| Compound | Space group | Case | Functional | Remark | Result |
|---|---|---|---|---|---|
| splitting of a free TaCl4(NSi2H6) molecule into neutral TaCl3(NSi2H6) and Cl fragments | - | - | B2GP-PLYP-D3(BJ)//ωB97X-D3(BJ) | not checked against measurements | bond dissociation energy at 0 K 4.00 eV |
| amorphous InGaZnO4 of low density (5.53 g/cm³) | - | O atom (bonded to 1 In, 2 Ga and 1 Zn; 3.07 Å from the defect) at interstitial H (charge +1; as a hydroxyl; nearest metals Zn at 2.4 Å, Ga at 2.6 Å, Ga at 2.6 Å, In at 3.1 Å and Zn at 3.2 Å) | r2SCAN | not checked against measurements; a learned potential made the glass; without the cell's charged background, about 0.2 eV higher per unit of positive charge; with the core hole its sign may differ | initial-state O 1s binding-energy shift (relative to its element's mean in the defect-free film) -0.05 eV; initial-state O 1s binding-energy shift (relative to the same atom without the defect) 0.38 eV |
| germanium on the zinc site near the interface of a-Al2O3 on a-InGaZn4O7 | - | 2.3 angstroms inside the InGaZn4O7 (amorphous) from interface 1 | HISS | one site in one model; shallow levels aren't counted | stable charge across the gap of amorphous InGaZn4O7 2 e |
| single substitutional Hf impurity in the surface plane of Ru(10-10) | - | - | BEEF-vdW on rescaled rev-vdW-DF2 geometries | the same calculation in rev-vdW-DF2 missed its lab check on pure metals | substitution energy (Hf taken from solid Hf, Ru returned to solid Ru) -1.62 eV; segregation energy (from the like site 4.6 Å deep, negative if this site is favored) -0.86 eV |
| amorphous Ta2O5 with 4.7 OH per 100 Å² of surface | - | reaction O-H* + MoOCl4 → O-MoOCl3* + HCl, 1.27 nm² supercell | r²SCAN+rVV10 | one patch of a glass that a learned potential made; other bonds change too; the slab has a lower form | length of the new Mo-O bond in the product 1.77 Å |
| otherwise clean Si(001)-2×1 | - | band of the bend of SiH bonded to Ge and two Si (mixed with the bend of SiH bonded to three Si; the higher in wavenumber of 2 such; one mode per cell) at the reacting site after the step SiH2* → SiH* + H* (bridging neighbouring atoms of two dimers in one row (Si and Ge)), 2.4 nm² cell | rev-vdW-DF2 | not checked against measurements; the product may have lower forms | infrared intensity (per cell, field normal to the surface) 0.1 km/mol |
| the gas-phase dissociative ionization e⁻ + Ta(NEt2) → Ta + NEt2⁺ (rearranged) + 2 e⁻ | - | - | CCSD(T)//ωB97X-D3(BJ) | not checked against measurements; an atom's spin-orbit lowering may be too small | thermochemical threshold energy at 0 K 8.65 eV |
| wurtzite AlN with 8.33% Y on the cation sublattice, the Y atoms occupying only every other basal plane | - | σ = 0, Al44Y4N48 supercell | PBEsol | - | longitudinal sound speed along c at open circuit 9.91 km/s |
| CoSi (cobalt monosilicide) | P2_13 | free-standing [100] nanowire (d = 1.21 nm), Co24Si24 per period, 48 atoms in total | r2SCAN | not checked against measurements; magnetic here, unlike the bulk, perhaps spuriously | excess energy over the bulk crystal (0 K) 0.495 eV/atom; excess energy per nominal surface area (0 K) 2.28 J/m² |
| clean Ir(111) surface | - | C atom (bonded to O and W, and to Ir of the surface; one of 2 alike) of intact adsorbed W(CO)6, θ = 0.98 nm⁻² | RPBE ΔSCF on r²SCAN+rVV10 geometries | its lab check passed, but had no case like this; at best metastable, as a reacted form is lower | core-level C 1s binding energy (from the Fermi level, calibrated to one measured line) 285.36 eV |
| insertion reaction MoOCl3 + SiCl2 → MoO(SiCl3)Cl2 in the gas phase | - | - | transition-state theory with Eckart tunneling on PW6B95-D3(BJ)//ωB97X-D3(BJ) | the same calculation in ωB97M-V missed its lab check on rates; in ωB97M-V at 300 °C it's limited by collisions, so only an upper bound; overstated, as the saddle lies below the reactants; may be far slower at low pressure | log10 of the rate constant in cm³ molecule⁻¹ s⁻¹ (100 °C, high-pressure limit) -9.6; log10 of the rate constant in cm³ molecule⁻¹ s⁻¹ (200 °C, high-pressure limit) -9.5; log10 of the rate constant in cm³ molecule⁻¹ s⁻¹ (300 °C, high-pressure limit) -9.5; log10 of the rate constant in cm³ molecule⁻¹ s⁻¹ (400 °C, high-pressure limit) -9.4 |
| hydroxyl-covered monoclinic HfO2(-111) with OH densities of 2.3 nm⁻² (terminal) and 2.3 nm⁻² (bridging) | - | C atom (in C9H17HfN2O3; bonded to 2 H, N and O) of the adsorbed product of the step O-Hf(C5H5)(NMe2)2* + O3 → O-Hf(C5H5)(NMe2)(NMeCH2-OOOH)* (earlier: HfCp(NMe2)3 binds at O-H and loses NMe2 as HNMe2), θ = 0.76 nm⁻² | PBEsol ΔSCF on r²SCAN+rVV10 geometries | not checked against measurements; the product may have lower forms | core-level C 1s binding-energy shift (relative to C bonded to 3 H and N in gaseous HfCp(NMe2)3) 1.21 eV |
| CH3NC(CH3)NCH2 adsorbed on CoAl(110) exposing both Al and Co atoms | - | - | detailed balance with unit sticking on RPBE//rev-vdW-DF2 | the same calculation in rev-vdW-DF2 missed its lab check on binding energies | log10 of the desorption rate constant in s⁻¹ (200 °C) 8.1; log10 of the desorption rate constant in s⁻¹ (300 °C) 10.3; log10 of the desorption rate constant in s⁻¹ (400 °C) 11.7 |
| amorphous TiO2 with 4.1 OH per 100 Å² of surface | - | reaction O-H* + HfCp2Cl2 → O-Hf(C5H5)2Cl* + HCl (HfCp2Cl2 = dichlorobis(cyclopentadienyl)hafnium), lateral cell area 1.46 nm², under 10 Pa of gas | transition-state theory on ωB97M-V//r²SCAN+rVV10 | r2SCAN+rVV10 missed its lab check on sticking probabilities; a lower path may exist; one patch of a glass that a learned potential made; the saddle covers only part of the step | Arrhenius activation energy of the reaction from the adsorbed state (250 °C) 0.70 eV; log10 of the rate constant of the reaction from the adsorbed state in s⁻¹ (250 °C) 6.0; log10 of the reverse rate constant in s⁻¹ (250 °C) 8.5; log10 of the reaction probability per collision (250 °C) -0.1 |
| N-for-O substitution in amorphous In-Zn oxide with 2 In to every 1 Zn | - | parent site O, CN = 3: Zn (1.90 Å), In (2.05 Å), In (2.08 Å) | r2SCAN | a learned potential made the glass; not checked against measurements, and a related check on crystals missed; one site in one model; includes a lasting rearrangement of the glass | transition level above valence band (+1/-1) 0.64 eV |
| gas-phase reaction Mo(iPrCp)2H2 + NH3 → Mo(iPrCp)2H(NH2) + H2 | - | - | CCSD(T)//PBE0-D3(BJ) | not checked against measurements | reaction enthalpy at 298 K 67.1 kJ/mol |
| gaseous Me2S2 | - | name: dimethyl disulfide | ωB97M-V//ωB97X-D3(BJ) | - | S 3p share of the orbital emptied by vertical ionization 86 %; H 1s share of the orbital emptied by vertical ionization 5 %; C 2p share of the orbital emptied by vertical ionization 4 %; root-mean-square radius of the orbital emptied by vertical ionization 1.8 Å |
| GaAs(110), with one OH on each top Ga and one H on each top As | - | etch step *Ga + *OH + HF(g) + HF(g) → *Ga-F + HF(g) + H2O(g) (HF turning OH into H2O, with a second HF as the proton's relay), 1.35 nm² surface cell | RPBE//r²SCAN+rVV10 | not checked against measurements; the surface is metastable, as it has a lower form | co-adsorption energy of both molecules before reaction (negative if bound) -0.82 eV; reaction energy (from the separated reactants to the separated products) -0.45 eV; reaction energy (from the separated reactants to the adsorbed products, before desorption) -0.60 eV; desorption energy of both gaseous products 0.16 eV |
| amorphous oxide of In and Zn in the atomic ratio 5:1 | - | In atom (bonded to 6 O; 3.58 Å from the defect) at interstitial H (charge -1; as a hydroxyl; nearest metals In at 2.4 Å, In at 2.6 Å, In at 2.6 Å, In at 2.9 Å and In at 3.0 Å) | LAK on r²SCAN geometries | such values missed their lab check, which had only other elements; a learned potential made the glass; it may ionize in a larger cell; metals trap two of the electrons, and in HSE06 such forms are almost never as stable as charge +1; includes a lasting rearrangement of the glass | quadrupole coupling C_Q of ¹¹⁵In 139 MHz |
| unmodified α-Al2O3(0001) surface | - | ligand transfer O* + NbF5 → O-NbF4* + F*, which hands F to a top Al atom (originally bonded to 3 O), 1.37 nm² surface cell | transition-state theory on ωB97M-V//r²SCAN+rVV10 | not checked against measurements; a higher saddle may lie on the way | log10 of the rate constant of crossing the barrier in s⁻¹ (from the adsorbed state, 150 °C) 11.8; log10 of the rate constant of crossing the barrier in s⁻¹ (from the adsorbed state, 250 °C) 12.1 |
| vacancy-compensated Ca-doped Pca2₁ Hf0.25Zr0.75O2, Ca on 3.12% of cation sites and vacancies on 1.56% of O sites | - | at zero stress, single quasirandom Zr24Hf7CaO63 supercell without domain walls, tensor axes: 1 long axis, 3 along P (P = 0 in fluorite) | PBEsol | not checked against measurements | elastic constant C44 79 GPa; elastic constant C55 78 GPa; elastic constant C66 111 GPa |
| the gas-phase dissociation GeMe3(OSiH3)⁺ → GeMe2(OSiH3) + CH3⁺ | - | - | ωB97M-V//ωB97X-D3(BJ) | not checked against measurements | dissociation energy at 0 K 3.96 eV |
| gaseous In(CH2tBu)Cl2 | - | name: dichloro(neopentyl)indium | binary-encounter-Bethe (BEB) theory on Hartree-Fock orbitals with an ωB97M-V threshold | not checked against measurements | total electron-impact ionization cross section at 12 eV 0.270 Å²; total electron-impact ionization cross section at 15 eV 2.32 Å²; total electron-impact ionization cross section at 20 eV 7.38 Å²; total electron-impact ionization cross section at 30 eV 14.6 Å²; total electron-impact ionization cross section at 50 eV 20.9 Å²; total electron-impact ionization cross section at 70 eV 22.3 Å² |
| nitrogen vacancy near the Si3N4/Si(001) interface | - | 0.3 Å into the amorphous Si3N4 from interface 1, total charge +1, reaction: among the atoms of the N vacancy + H2, a step that breaks H-H and forms Si-H, Si-N and Si-H | r²SCAN + transition-state theory with a kT/h prefactor | one path at one site in one model; a more direct path may be much lower; not checked against measurements | log10 of the zero-point-corrected reverse rate per second (at 125 °C) -15.0; log10 of the zero-point-corrected reverse rate per second (at 400 °C) -3.4 |